CH2CHO/Pt(111) by rev-vdW-DF2 (remark: this method missed its lab check) => ΔEf (vs. CH4(g), H2O(g), H2(g)) 2.21 eV
single silicon vacancy near the boundary between SiO2 and (001) Si0.75Ge0.25 epitaxially strained to Si, in Si0.75Ge0.25, 3.5 Å off interface 1, site with 1 Ge and 3 Si bonds, EF − E_VBM(Si0.75Ge0.25) = 0, Si as reservoir by hybrid DFT (HSE06) (remark: one site in one model; a nearby site is lower; a lower state of another sort isn't counted; includes a wider rearrangement of the stack; not checked against measurements) => ΔHf (q = 0) 3.94 eV